{"formula": "freestanding (010)-oriented ZrO2 thin film 6 cation layers thick, cut from the ferroelectric orthorhombic Pca2_1 phase", "case": "polar axis c, 2×1 cell, bare, doped with 2 La for Zr and 1 O vacancy per 54 Å² cell, dopants in the second cation layer", "xc": "one-shot HSE06 on r2SCAN+rVV10 orbitals and geometries", "remark": "the same calculation in r2SCAN+rVV10 missed its lab check; the doped film is only metastable with the dopants in the middle", "E_seg(La) relative to mid-slab sites (negative if the segregated site is preferred) [eV per La]": -0.092}